r2SCAN ΔSCF on r2SCAN+rVV10 geometries run on monoclinic HfO2(001) after fluorination, with 7.6 F atoms/nm² in bridge sites, surface Hf atom (bonded to 4 O and 2 F, and to S of the adsorbate; 1.0 Å below the adsorbate-free surface's top heavy atom) beside intact adsorbed H2S, 0.95 nm⁻² coverage (remark: its lab check passed, but had no case like this; one of several forms of this termination; the surface is metastable, as it has a lower form; its calibration, in a metal, may not carry over; less sure for a transition metal in a compound) finished: BE(Hf 4f7/2) relative to E_vac of the surface prior to adsorption (single-line experimental calibration) = 22.61 eV
rev-vdW-DF2 run on MoCl4 adsorbed on Si-terminated Mo3Si(110) precovered with 5.9 I per nm², 1.35 nm² cell finished: net Bader charge of the adsorbate = -0.13 e, work function change upon adsorption, ΔΦ = 0.65 eV, wavenumber of the stiffest harmonic adsorbate mode = 409 1/cm
LAK ΔSCF on r2SCAN geometries run on amorphous In-Zn oxide (In:Zn = 5:1), O atom (of a hydroxyl; neighbours In at 2.24 Å (which has 6 O), In at 2.37 Å (6 O), In at 2.46 Å (6 O); H at 0.971 Å; 0.97 Å from the defect) at interstitial H (charge +1; as a hydroxyl; nearest metals In at 2.7 Å, Zn at 2.7 Å, In at 2.8 Å, In at 2.9 Å and In at 3.2 Å) (remark: a learned potential made the glass; includes a lasting rearrangement of the glass; without the cell's charged background, about 0.2 eV higher per unit of positive charge) finished: core-electron binding energy shift ΔCEBE of O 1s from the O mean in the defect-free film = 1.78 eV
DFT (PBEsol) run on Mn adatom on Ir(110) (remark: the same calculation in r2SCAN+rVV10 missed its lab check on barriers) finished: E_d (hopping, easiest direction) = 0.532 eV, second-lowest directional hopping barrier for surface diffusion = 1.376 eV, activation energy for adatom exchange with a surface atom = 1.155 eV
DFT (r2SCAN) run on Ga7AlAs8 in F-43m, interstitial C, an ordered alloy finished: C–As nearest-neighbour bond length for charge +1 = 1.80 Å, C–As nearest-neighbour bond length for charge 0 = 1.84 Å, C–As nearest-neighbour bond length for charge -1 = 1.91 Å
r2SCAN on HSE06 geometries run on low quartz (silica), K-Ga pair (K_i–Ga_Si), charge +1, spin 1/2, about C1 symmetry, nucleus: O with 1 Si at 1.62 Å, 1 Ga at 1.81 Å and 1 K at 2.77 Å, 2.47 Å from the atom with the most spin (remark: HSE06, which gave the structure, may spread the hole too far) finished: N↑ − N↓ in the atom's Voronoi cell = 0.249 electrons
DFT (r2SCAN) run on amorphous gallium zinc oxide with an atomic Ga:Zn ratio of 1:2, O atom (neighbours Zn at 1.89 Å (which has 4 O), Zn at 1.92 Å (4 O), Zn at 2.00 Å (4 O), Zn at 2.13 Å (3 O); 3.31 Å from the defect) at an O vacancy (charge 0; the missing O was bonded to 1 Ga and 2 Zn; nearest metals Zn at 1.6 Å, Zn at 1.6 Å, Ga at 1.6 Å, Zn at 3.3 Å and Zn at 3.4 Å) (remark: such values missed their lab check; a learned potential made the glass; the sign means little, as η is near 1) finished: C_Q (e²qQ/h) of ¹⁷O = -1.29 MHz, electric field gradient asymmetry parameter = 0.93
rev-vdW-DF2 on r2SCAN+rVV10 geometries run on GeSe (amorphous), reaction Ge-Se + NH3 → Ge-NH2 + H-Se of one molecule with one Ge-Se bond, one site picked for a low-lying product, d(Ge–Se) = 2.51 Å, ∠Ge–Se–Ge = 101°, attacked Ge bound to 3 Se, leaving Se to 2 Ge (remark: barely checked against measurements; a learned potential made the glass; probably about 0.2 eV too low, to judge by coupled cluster on molecules; the attacked bond doesn't fully break) finished: transition-state energy relative to the gas-phase molecule and pristine glass = 1.58 eV, activation barrier ΔE‡ referenced to the molecule's most stable precursor state at the bond = 1.21 eV